[PBEsol] A15 Mo₃Ge: shear modulus = 127 GPa, Young modulus = 328 GPa
[r2SCAN] RhPS [P2₁3, #198]: electronic dielectric permittivity εel (r2SCAN meta-GGA) = 15.55